Simulation summary

Formula & System & Method & Remark & ¹¹⁵In isotropic hyperfine coupling constant [MHz] & ¹¹⁵In A-tensor principal value (smallest by absolute value) [MHz] & Middle eigenvalue of the In-115 hyperfine matrix (ordered by magnitude) [MHz] & Principal value of A(¹¹⁵In) with the largest magnitude [MHz] \\
\hline
InGaZnO$_4$ (amorphous) & In atom (neighbours O at 2.07, 2.13, 2.17, 2.19 and 2.22 Å; nearest metal Zn at 3.06 Å; 4.19 Å from the defect) at an O vacancy (charge +1; the missing O was bonded to 1 In and 3 Zn; nearest metals Zn at 2.0 Å, In at 2.1 Å, Zn at 2.2 Å, Zn at 2.5 Å and Zn at 3.4 Å) & HSE06 on r2SCAN geometries & not checked against measurements; a learned potential made the glass; it may ionize in a larger cell; this method's Ga and In couplings were 30 to 70% too small in two measured radicals; the isotropic part lacks core polarization; this form is never the stable one in HSE06 & 121 & 120 & 120 & 123 \\
amorphous In-Ga oxide (In:Ga = 1:2) & In atom (neighbours O at 2.10, 2.15, 2.15, 2.16 and 2.28 Å; nearest metal Ga at 3.01 Å; 2.02 Å from the defect) at an O vacancy (charge +1; the missing O was bonded to 2 In and 2 Ga; nearest metals Ga at 1.7 Å, In at 2.0 Å, In at 2.4 Å, Ga at 2.5 Å and Ga at 3.4 Å) & LAK on r2SCAN geometries & not checked against measurements; a learned potential made the glass; the isotropic part lacks core polarization; this form is never the stable one in HSE06 & 1013 & 955 & 960 & 1125 \\
amorphous mixed oxide of indium, gallium and zinc in the atomic proportions 1:1:2 & In atom (neighbours O at 2.10, 2.13, 2.15, 2.21 and 2.38 Å; nearest metal Zn at 3.00 Å; 2.2 Å from the defect) at an O vacancy (charge +1; the missing O was bonded to 1 In and 2 Zn; nearest metals Zn at 1.7 Å, Zn at 2.2 Å, In at 2.2 Å, Zn at 2.8 Å and In at 3.2 Å) & LAK on r2SCAN geometries & not checked against measurements; a learned potential made the glass; it may ionize in a larger cell; the isotropic part lacks core polarization; this form is never the stable one in HSE06 & 591 & 569 & 570 & 636 \\
amorphous mixed oxide of indium, gallium and zinc in the atomic proportions 4:2:3 & In atom (neighbours O at 2.02, 2.15, 2.15, 2.23 and 2.37 Å; nearest metal Zn at 2.96 Å; 2.27 Å from the defect) at an O vacancy holding one H (charge 0; as H on metal; the missing O was bonded to 1 In, 1 Ga and 2 Zn; nearest metals In at 1.7 Å, In at 2.2 Å, In at 2.3 Å, Zn at 2.9 Å and Ga at 3.4 Å) & r2SCAN & not checked against measurements; a learned potential made the glass; this method's Ga and In couplings were 30 to 70% too small in two measured radicals; the isotropic part lacks core polarization; this form is never the stable one in HSE06 & 544 & 508 & 510 & 614 \\
amorphous mixed oxide of indium, gallium and zinc in the atomic proportions 3:1:1 & In atom (neighbours O at 2.09, 2.16, 2.19 and 2.32 Å; nearest metal Zn at 3.16 Å; 2.14 Å from the defect) with the most spin in its sphere at an O vacancy (charge +1; the missing O was bonded to 1 In and 3 Zn; nearest metals In at 2.1 Å, Zn at 2.2 Å, Zn at 2.5 Å, Zn at 2.7 Å and Zn at 3.3 Å) & LAK on r2SCAN geometries & not checked against measurements; a learned potential made the glass; it may ionize in a larger cell; the isotropic part lacks core polarization; this form is never the stable one in HSE06 & 4065 & 4005 & 4014 & 4175 \\
amorphous In-Ga mixed oxide with a molar In-to-Ga ratio of 2:1 & In atom (neighbours O at 2.12, 2.14, 2.15, 2.16 and 2.25 Å; nearest metal In at 3.21 Å; 4.45 Å from the defect) at an O vacancy (charge +1; the missing O was bonded to 2 In and 1 Ga; nearest metals In at 1.8 Å, In at 2.1 Å, Ga at 2.6 Å, Ga at 3.2 Å and Ga at 3.4 Å) & HSE06 on r2SCAN geometries & not checked against measurements; a learned potential made the glass; this method's Ga and In couplings were 30 to 70% too small in two measured radicals; the isotropic part lacks core polarization; this form is never the stable one in HSE06 & 75.8 & 75.2 & 75.8 & 76.5 \\
amorphous In-Ga-Zn oxide (In:Ga:Zn = 2:1:2) & In atom (neighbours O at 2.05, 2.16, 2.16, 2.18 and 2.39 Å; nearest metal Zn at 3.05 Å; 2.12 Å from the defect) at an O vacancy (charge +1; the missing O was bonded to 2 In and 1 Ga; nearest metals In at 1.7 Å, In at 2.1 Å, Ga at 2.1 Å, Ga at 3.2 Å and Zn at 3.4 Å) & LAK on r2SCAN geometries & not checked against measurements; a learned potential made the glass; it may ionize in a larger cell; the isotropic part lacks core polarization; this form is never the stable one in HSE06 & 748 & 703 & 708 & 833 \\
amorphous mixed oxide of indium, gallium and zinc in the atomic proportions 3:1:2 & In atom (neighbours O at 2.07, 2.11, 2.12, 2.20 and 2.37 Å; nearest metal Zn at 3.02 Å; 2.43 Å from the defect) at an O vacancy (charge +1; the missing O was bonded to 4 In; nearest metals In at 1.9 Å, In at 2.2 Å, In at 2.3 Å, In at 2.4 Å and Ga at 3.4 Å) & r2SCAN & not checked against measurements; a learned potential made the glass; it may ionize in a larger cell; this method's Ga and In couplings were 30 to 70% too small in two measured radicals; the isotropic part lacks core polarization & 314 & 303 & 304 & 335 \\